First-principles data

r2SCAN predicts that Ir2VO6 (P42/mnm) has a magnetic moment of 0.00 μB/atom. HSE06 gives FeAcO3 (R-3c) a magnetic moment of 0.00 μB/atom. r2SCAN predicts that BaZn2As2O8 (P21/c) has a magnetic moment of 0.00 μB/atom. r2SCAN+rVV10 gives Mo3TaCsSe6S2 (P-6m2) a magnetic moment of 0.00 μB/atom. r2SCAN predicts that Li3SF (Pm-3m) has a magnetic moment of 0.00 μB/atom. r2SCAN gives Mo4Sc2YGe2Si2 (Immm) a magnetic moment of 0.00 μB/atom. r2SCAN+rVV10 predicts that In5Sc6S11 (P-3m1) has a magnetic moment of 0.00 μB/atom. r2SCAN predicts that Ti2Pb2Rb2O7 (P-3m1) has a magnetic moment of 0.00 μB/atom. r2SCAN predicts that Ag4Pd5Y (Cmmm) has a magnetic moment of 0.00 μB/atom. r2SCAN gives In2Ni2O7 (Imma) a magnetic moment of 0.00 μB/atom. r2SCAN predicts that NaMoNi4Cu2 (I-4m2) has a magnetic moment of 0.00 μB/atom. LDA predicts that BaK2O2 (P-3m1) has a magnetic moment of 0.00 μB/atom. r2SCAN predicts that Ga2Co5Ge2 (R-3m) has a magnetic moment of 0.00 μB/atom. r2SCAN predicts that SnB3O6 (P21/c) has a magnetic moment of 0.00 μB/atom. PBEsol predicts that CsAgHg2Si2Te6 (P-1) has a magnetic moment of 0.00 μB/atom. r2SCAN predicts that Mg2PBr (R-3m) has a magnetic moment of 0.00 μB/atom. r2SCAN+U+rVV10 gives ReMoCsO7 (Cc) a magnetic moment of 0.00 μB/atom. r2SCAN gives TaNb3O6 (R-3) a magnetic moment of 0.00 μB/atom. r2SCAN predicts that ordered NiGa0.5Al0.5 (P-6m2) has a magnetic moment of 0.00 μB/atom. HSE06 predicts that Be4B6O13 (P3) has a magnetic moment of 0.00 μB/atom. r2SCAN predicts that Cd2Li3SbO6 (C2/m) has a magnetic moment of 0.00 μB/atom. HSE06 predicts that SiC (Cmc21) has a magnetic moment of 0.00 μB/atom. r2SCAN predicts that TiNbRh2 (I4/mmm) (remark: the magnetic order is undecided) has a magnetic moment of 0.00 μB/atom. r2SCAN+U predicts that Cu2SiO4 (I41/amd) has a magnetic moment of 0.00 μB/atom.